According to LDA, Ag on 1-plane MgS on GaAs(110) has an energy barrier for electrons of 1.41 eV, a log₁₀ of the areal density of midgap states of 13.92 per eV and cm², an interfacial work of separation of 1.35 J m⁻² and a Fermi-level pinning factor S of 0.37. According to PBE, the junction between gold and the (110) face of GaP has an energy barrier for electrons of 1.54 eV, an interfacial work of separation of 1.44 J m⁻² and a Fermi-level pinning factor S of 0.042. Experiment gives Au on GaP a Schottky barrier for electrons of 1.3 eV (300 K, n-type, chemically etched surface, I-V). At the r2SCAN level, a contact with 1 atomic layers of MgS sandwiched between Ti and GaAs(110) shows an energy barrier for electrons of 0.807 eV. At the LDA level, the Ti/H/3-layer ZnS/GaP(110) heterostructure shows an energy barrier for electrons of 1.73 eV, a log₁₀ of the areal density of midgap states of 12.53 per eV and cm² and an interfacial work of separation of 1.77 J m⁻².